r2SCAN+rVV10 run on NiPSe3 (nickel phosphorus triselenide) (#12), at 300 K finished: frequency below which heat is carried (50%) = 48 cm-1, frequency below which heat is carried (90%) = 98 cm-1
r2SCAN run on SrMgS2O8 (#148) finished: rms displacement at 298 K (Sr, c) = 0.120 Å, rms displacement at 298 K (Sr, perpendicular to c) = 0.100 Å, rms displacement at 298 K (Mg, c) = 0.089 Å, rms displacement at 298 K (Mg, perpendicular to c) = 0.083 Å, rms displacement at 298 K (S, c) = 0.081 Å, rms displacement at 298 K (S, perpendicular to c) = 0.072 Å
r2SCAN run on FeEu2H6 (#225) finished: mean on site force constant (Eu) = 86 N/m, mean on site force constant (Fe) = 383 N/m, mean on site force constant (H) = 75 N/m
r2SCAN+rVV10 run on SbAs2P (#6) finished: mean phonon frequency (Sb) = 109 cm-1, mean phonon frequency (As) = 147 cm-1, mean phonon frequency (P) = 257 cm-1